Calculated properties

Compound  Symmetry  System  Functional  Result  expt.
hexagonal CsHf$_{2}$N$_{3}$  No. 194  -  DFT (r2SCAN)  mass per unit volume 9.65 g/cc; decomposition energy (negative if stable) 3 meV atom⁻¹; cohesion energy 6.10 eV atom⁻¹  -
G-phase Ta$_{6}$Ni$_{16}$Ge$_{7}$  -  -  DFT (r2SCAN)  mass per unit volume 11.58 g/cc; decomposition energy (negative if stable) -12 meV atom⁻¹; cohesion energy 5.52 eV atom⁻¹; N(E$_{F}$) 0.62 per eV per atom  -
Ga2Nb3O8  P63mc  -  DFT (r2SCAN)  mass per unit volume 6.18 g/cc; decomposition energy (negative if stable) 92 meV atom⁻¹; cohesion energy 6.05 eV atom⁻¹; N(E$_{F}$) 0.28 per eV per atom  -
monoclinic LiCo$_{3}$O$_{6}$  No. 12  -  DFT (r2SCAN)  mass per unit volume 4.77 g/cc; decomposition energy (negative if stable) 51 meV atom⁻¹; cohesion energy 4.63 eV atom⁻¹  -
cubic ZrNi$_{2}$Cd$_{3}$  No. 227  -  DFT (r2SCAN)  mass per unit volume 8.70 g/cc; cohesion energy 3.21 eV atom⁻¹; N(E$_{F}$) 0.343 per eV per atom  -
rhombohedral Sr$_{3}$Te$_{2}$Br$_{2}$  No. 166  -  r2SCAN+rVV10  mass per unit volume 4.36 g/cc; decomposition energy (negative if stable) 32 meV atom⁻¹; cohesion energy 4.14 eV atom⁻¹  -
triclinic La$_{5}$Al$_{3}$Ti$_{3}$O$_{18}$  No. 2  -  hybrid DFT (HSE06)  mass per unit volume 5.97 g/cc; decomposition energy (negative if stable) 28 meV atom⁻¹  -
triclinic K$_{2}$H$_{2}$C(CO$_{3}$)  No. 2  -  r2SCAN+rVV10  mass per unit volume 2.12 g/cc; cohesion energy 4.71 eV atom⁻¹  -
trigonal Ti$_{2}$Ag$_{3}$C  No. 164  -  DFT (r2SCAN)  mass per unit volume 7.80 g/cc; cohesion energy 4.63 eV atom⁻¹; N(E$_{F}$) 0.498 per eV per atom  -
cubic PdBe$_{4}$Zn  No. 216  -  DFT (r2SCAN)  mass per unit volume 5.92 g/cc; decomposition energy (negative if stable) -12 meV atom⁻¹; cohesion energy 3.78 eV atom⁻¹; N(E$_{F}$) 0.15 per eV per atom  -
monoclinic Ag$_{2}$ZnSnTe$_{3}$S  No. 8  -  r2SCAN+rVV10  mass per unit volume 5.82 g/cc; decomposition energy (negative if stable) 100 meV atom⁻¹; cohesion energy 3.02 eV atom⁻¹; N(E$_{F}$) 0.01 per eV per atom  -
hexagonal Ti$_{5}$Si$_{3}$B  No. 193  -  DFT (r2SCAN)  mass per unit volume 4.43 g/cc; decomposition energy (negative if stable) 33 meV atom⁻¹; cohesion energy 5.67 eV atom⁻¹; N(E$_{F}$) 0.70 per eV per atom  -
triclinic ordered Rb$_{0.25}$Na$_{0.25}$Li$_{1.5}$Si$_{2}$O$_{5}$  No. 1  -  r2SCAN+rVV10  mass per unit volume 2.46 g/cc; decomposition energy (negative if stable) 77 meV atom⁻¹; cohesion energy 5.75 eV atom⁻¹  -
monoclinic Al$_{5}$Si$_{18}$C$_{20}$PN$_{4}$  No. 6  -  HSEsol  mass per unit volume 3.28 g/cc; decomposition energy (negative if stable) 44 meV atom⁻¹  -
orthorhombic Mn$_{2}$Rh$_{4}$GaBi$_{2}$  No. 63  -  DFT (r2SCAN)  mass per unit volume 9.51 g/cc; cohesion energy 4.25 eV atom⁻¹; N(E$_{F}$) 0.472 per eV per atom  -
Cu14Ni2Te15  Pm  -  DFT (r2SCAN)  mass per unit volume 6.43 g/cc; decomposition energy (negative if stable) 92 meV atom⁻¹; cohesion energy 3.18 eV atom⁻¹; N(E$_{F}$) 0.53 per eV per atom  -
BiBS3  R-3  -  r2SCAN+rVV10  mass per unit volume 4.73 g/cc; decomposition energy (negative if stable) 101 meV atom⁻¹; cohesion energy 3.98 eV atom⁻¹  -
beta-BiAsO$_{4}$  -  -  DFT (r2SCAN)  mass per unit volume 7.61 g/cc; decomposition energy (negative if stable) -136 meV atom⁻¹; cohesion energy 4.18 eV atom⁻¹  density = 7.64 g/cm³ (tetrarooseveltite, scheelite type, from X-ray cell)
cubic Ca$_{3}$ZnO  No. 221  -  DFT (PBEsol)  mass per unit volume 3.09 g/cc; decomposition energy (negative if stable) 56 meV atom⁻¹; N(E$_{F}$) 0.63 per eV per atom  -
CaAl2S4  R-3m  -  rev-vdW-DF2  mass per unit volume 2.37 g/cc; decomposition energy (negative if stable) 109 meV atom⁻¹  -
La4MgAl2O10  I4/mmm  no spin  DFT (r2SCAN)  mass per unit volume 6.41 g/cc; cohesion energy 6.62 eV atom⁻¹  -
trigonal ordered Ba$_{0.5}$Ca$_{0.5}$Sc$_{3}$Au$_{4}$Ge$_{4}$  No. 143  -  DFT (r2SCAN)  mass per unit volume 8.90 g/cc; decomposition energy (negative if stable) 56 meV atom⁻¹; cohesion energy 4.34 eV atom⁻¹  -
tetragonal Ir$_{2}$BeAl  No. 123  without spin polarization  DFT (r2SCAN)  mass per unit volume 14.40 g/cc; cohesion energy 6.26 eV atom⁻¹; N(E$_{F}$) 0.201 per eV per atom  -
monoclinic K$_{15}$MgSc$_{2}$In$_{13}$SnO$_{32}$  No. 8  -  DFT (r2SCAN)  mass per unit volume 5.07 g/cc; cohesion energy 4.27 eV atom⁻¹  -